Relaxed structures from a DFT study of the reaction Si2Cl6* → SiCl2SiCl3* + Cl* on Si-terminated CoSi2(111) precovered with 2.7 (EtCp) per nm²

They can include metastable forms and reference structures, such as a clean host or a free molecule. Learned potentials proposed many of the starting structures, and made any amorphous part.

A slab (C28Co48H36Si96), relaxed in rev-vdW-DF2 with the first 72 atoms held:
208
Lattice="13.1029 0 0 -6.5515 11.3475 0 0 0 32.5" pbc="T T F"
Si 4.368 0 6
Si 10.919 0 6
Si 1.092 1.891 6
Si 7.643 1.891 6
Si -2.184 3.783 6
Si 4.368 3.783 6
Si 1.092 5.674 6
Si 7.643 5.674 6
Si -2.184 7.565 6
Si 4.368 7.565 6
Si -5.46 9.456 6
Si 1.092 9.456 6
Co 2.184 0 6.772
Co 8.735 0 6.772
Co -1.092 1.891 6.772
Co 5.46 1.891 6.772
Co 2.184 3.783 6.772
Co 8.735 3.783 6.772
Co -1.092 5.674 6.772
Co 5.459 5.674 6.772
Co -4.368 7.565 6.772
Co 2.184 7.565 6.772
Co -1.092 9.456 6.772
Co 5.459 9.456 6.772
Si 0 0 7.544
Si 6.551 0 7.544
Si 3.276 1.891 7.544
Si 9.827 1.891 7.544
Si 0 3.783 7.544
Si 6.551 3.783 7.544
Si -3.276 5.674 7.544
Si 3.276 5.674 7.544
Si 0 7.565 7.544
Si 6.551 7.565 7.544
Si -3.276 9.456 7.544
Si 3.276 9.456 7.544
Si 2.184 0 9.088
Si 8.735 0 9.088
Si -1.092 1.891 9.088
Si 5.46 1.891 9.088
Si 2.184 3.783 9.088
Si 8.735 3.783 9.088
Si -1.092 5.674 9.088
Si 5.459 5.674 9.088
Si -4.368 7.565 9.088
Si 2.184 7.565 9.088
Si -1.092 9.456 9.088
Si 5.459 9.456 9.088
Co 0 0 9.861
Co 6.551 0 9.861
Co 3.276 1.891 9.861
Co 9.827 1.891 9.861
Co 0 3.783 9.861
Co 6.551 3.783 9.861
Co -3.276 5.674 9.861
Co 3.276 5.674 9.861
Co 0 7.565 9.861
Co 6.551 7.565 9.861
Co -3.276 9.456 9.861
Co 3.276 9.456 9.861
Si 4.368 0 10.633
Si 10.919 0 10.633
Si 1.092 1.891 10.633
Si 7.643 1.891 10.633
Si -2.184 3.783 10.633
Si 4.368 3.783 10.633
Si 1.092 5.674 10.633
Si 7.643 5.674 10.633
Si -2.184 7.565 10.633
Si 4.368 7.565 10.633
Si -5.46 9.456 10.633
Si 1.092 9.456 10.633
Si 13.039 0.004 12.136
Si -3.256 9.409 12.145
Si 6.516 0.009 12.19
Si 3.32 1.919 12.153
Si 9.842 1.881 12.19
Si 0.009 3.789 12.174
Si 6.567 3.778 12.17
Si -3.251 5.685 12.181
Si 3.303 5.7 12.188
Si 6.535 7.509 12.164
Si -0.019 7.591 12.174
Si 3.256 9.471 12.185
Co 1.11 1.899 12.934
Co 7.648 1.887 12.93
Co -2.156 3.778 12.941
Co 1.089 5.697 12.904
Co 7.573 9.396 12.886
Co 4.384 3.79 12.973
Co 7.658 5.653 12.96
Co 4.383 7.597 12.998
Co 1.058 9.482 12.983
Co 4.376 11.337 12.997
Co -2.177 7.6 13.061
Co -2.219 11.339 13.058
Si -4.445 11.277 13.269
Si 2.194 3.818 13.641
Si 2.171 7.588 13.645
Si 8.733 0.01 13.72
Si -1.079 1.895 13.725
Si 5.49 1.905 13.726
Si 8.769 3.775 13.695
Si -1.074 5.68 13.688
Si 5.485 5.682 13.698
Si 8.708 7.564 13.654
Si -1.073 9.473 13.84
Si 5.462 9.474 13.798
Si 7.696 1.937 15.236
Si 1.115 2.027 15.235
Si 1.15 5.703 15.205
Si -5.417 9.539 15.182
Si -2.098 3.807 15.256
Si 4.455 3.809 15.305
Si 7.791 5.636 15.283
Si 4.462 7.658 15.328
Si 1.09 9.473 15.317
Si 4.445 11.324 15.307
Si 4.577 0.009 15.376
Co 2.374 0.152 15.361
Si -2.051 7.64 15.395
Co 2.259 3.843 15.933
Co 2.254 7.586 15.906
Co -4.271 7.67 15.916
Co 8.794 0.017 16.011
Co -1.012 1.887 16.037
Co 5.521 1.936 16.042
Co 8.857 3.739 16.031
Co -1.003 5.699 15.966
Co 5.58 5.732 15.982
Co -1.031 9.488 16.328
Co 5.584 9.553 16.276
Si 3.358 5.713 16.536
Si 0.391 0.125 16.624
Si 9.922 1.875 16.639
Si 6.71 7.596 16.565
Si 6.675 0.105 16.735
Si 3.268 1.895 16.747
Si 0.063 3.824 16.655
Si -3.204 5.759 16.709
Si -3.397 9.715 16.667
Si 6.604 3.822 16.765
Si 0.149 7.494 16.815
Si 3.248 9.459 16.778
C 9.045 3.525 18.099
C -1.227 8.842 18.223
C 1.418 0.129 18.267
C 6.038 8.786 18.32
C 4.999 9.817 18.259
C -0.689 10.206 18.398
C 2.331 1.379 18.466
C 7.569 3.604 18.515
C 9.666 4.888 18.481
H -2.262 8.595 18.476
C -4.109 10.312 18.474
H 5.176 10.86 18.535
H 7.034 9.078 18.636
H -1.396 11.015 18.598
H 1.761 2.284 18.735
H 9.55 2.723 18.686
C 3.724 9.173 18.702
C -0.191 7.896 18.764
H 7.159 2.666 18.917
H -2.418 4.806 18.893
C 5.414 7.61 18.935
H -4.558 9.388 18.858
H 0.734 0.111 19.143
H 2.316 6.62 19.095
H 5.957 6.694 19.147
H 4.287 5.002 19.183
H -0.534 6.969 19.24
C 4.083 7.813 19.152
H 8.499 0.28 19.276
H 3.036 9.771 19.298
C 0.46 10.082 19.314
C 7.52 4.772 19.416
C 8.664 5.502 19.396
H -3.862 7.538 19.405
C 3.267 0.909 19.533
C 0.716 8.762 19.523
C -3.23 10.907 19.525
C 3.179 6.789 19.766
H 4.383 2.69 19.904
C 1.137 11.265 19.941
H 6.963 0.749 19.977
H 6.639 5.022 20.008
C 3.839 5.453 20.084
C 8.932 6.771 20.14
H 1.477 8.391 20.195
H -2.626 10.307 20.211
C 3.999 1.819 20.465
H 3.089 4.754 20.474
H 8 7.135 20.605
H 2.758 7.189 20.706
H 4.626 5.563 20.847
H -2.131 6.284 20.772
H 4.876 1.296 20.884
H 2.191 2.782 21.239
C -3.077 6.638 21.209
C 1.685 11.011 21.346
H 2.469 10.238 21.351
C 3.101 2.294 21.619
H -2.879 7.607 21.691
H 8.68 0.582 21.759
H -3.376 5.92 21.986
H 0.886 10.677 22.026
H 2.786 1.437 22.233
H 3.627 3.01 22.267
